crystal & system & method & remark & Fermi level, counted upwards from the conduction band minimum, at which the ion takes two electrons and parts into a neutral O vacancy and a distant ion (charge +1) [eV] \\
\hline
F on O's site in amorphous In-Zn oxide (In:Zn = 1:5) & at an O site originally bonded to Zn at 1.98 Å, Zn at 2.01 Å, In at 2.16 Å, In at 2.23 Å & DD-PBE0 & a learned potential made the glass; not checked against measurements; one site in one model & 0.31 \\